Simulation summary

DFT-r2SCAN gives Au$_{3}$Sr$_{2}$ (No. 166) a theoretical band gap with SOC of 0.00 eV.
r2SCAN+rVV10 gives In2PaBr4Cl2 (C2/m) an electron effective mass for density of states calculations of 5.0 mₑ, an effective density of states at the conduction band edge at 300 K of 2.8e+20 cm^-3, an energy separation to the next conduction band of the same spin of 0.02 eV, an energy distance to the bottom of the conduction band of opposite spin of 0.40 eV, a hole density-of-states effective mass of 14 mₑ and a 300 K effective density of valence-band states N$_{V}$ of 1.3e+21 cm^-3.
DFT-r2SCAN gives In3Ga9Sn2 (Immm) a d$_{NN}$(Ga–Ga) of 2.53 Å, a nearest-neighbour Ga–Sn distance of 2.90 Å and a nearest-neighbour In–Ga distance of 3.14 Å.
DFT-r2SCAN predicts that Au$_{4}$SnSr$_{5}$ (No. 123) has a gold 5d occupation number per atom of 9.9, an occupied Au 5d band center relative to the Fermi level of -4.61 eV, a tin 5s occupation number per atom of 1.8, an occupied Sn 5s band center relative to the Fermi level of -6.89 eV, a tin 5p occupation number per atom of 3.5 and an occupied Sn 5p band center relative to the Fermi level of -1.53 eV.
r2SCAN shifted to the HSE06 gap gives LaPrCu2O2S2 (P4mm) (remark: 4f levels left out) a direct optical absorption onset E$_{onset}$ at 1 μm⁻¹ of 2.99 eV, a theoretical absorption edge offset above E$_{g}$ of 0.08 eV, a direct optical absorption onset E$_{onset}$ at 10 μm⁻¹ of 3.64 eV, a coefficient of direct absorption for 589 nm light of 0.00 per μm and a η$_{max}$ of an ideal 0.5 μm thick solar cell (direct transitions only) of 4.7 %.
r2SCAN+rVV10 gives C$_{8}$H$_{16}$Cu$_{4}$I$_{4}$S$_{4}$ (No. 85) an energy separation between the two highest valence bands of 0.00 eV.
DFT-r2SCAN predicts that ScVN2 (R-3m) has a ratio of bulk modulus to shear modulus of 1.32, a compressional wave velocity of 9.66 km/s, a transverse elastic wave velocity v$_{t}$ of 5.92 km/s, a mean sound velocity v$_{m}$ of 6.54 km/s, a Debye temp. of 903 K and a κ$_{ph}$,min of 2.6 W/(m·K).
r2SCAN+rVV10 gives Cl$_{6}$GeMgPb (No. 163) a formation energy of -1.50 eV atom⁻¹.
DFT-r2SCAN predicts that Cs2Ac2IrO7 (R-3c) has a theoretical VBM–CBM gap of 0.96 eV.
DFT-r2SCAN predicts that B$_{6}$Ni$_{21}$Pt$_{2}$ (No. 225) has a formation energy of -0.19 eV atom⁻¹.
DFT-r2SCAN gives Ag$_{6}$F$_{12}$Hg (No. 148) a mean atoms-in-molecules (AIM) charge on Ag of 1.12 e, a mean atoms-in-molecules (AIM) charge on Hg of 1.37 e and a mean atoms-in-molecules (AIM) charge on F of -0.68 e.
DFT-HSE06 predicts that Fe$_{4}$STe$_{3}$ (No. 99) has a theoretical smallest direct gap of 1.01 eV and a theoretical band gap with SOC of 1.00 eV.
DFT-r2SCAN predicts that Bi$_{2}$Ga$_{2}$In$_{7}$ (No. 12) has an ε″ (interband, 3 eV) of 8.2 and an ε″ (interband, 5 eV) of 1.6.
DFT-r2SCAN predicts that Nb$_{3}$Ni (No. 65) has an elastic modulus c$_{11}$ of 235 GPa, an elastic modulus c$_{12}$ of 159 GPa, an elastic modulus c$_{13}$ of 152 GPa, an elastic modulus c$_{22}$ of 260 GPa, an elastic modulus c$_{23}$ of 138 GPa and an elastic modulus c$_{33}$ of 280 GPa.
DFT-HSE06 predicts that Ba$_{3}$Cr$_{2}$O$_{9}$Sb (No. 40) has a theoretical smallest direct gap of 1.09 eV and a theoretical band gap with SOC of 1.04 eV.
DFT-r2SCAN gives Ba$_{2}$PtRh (No. 38) a 5d-projected local density of states at the Fermi level per eV per barium atom of 0.29, a 4d-projected local density of states at the Fermi level per eV per rhodium atom of 0.60 and a 5d-projected local density of states at the Fermi level per eV per platinum atom of 0.32.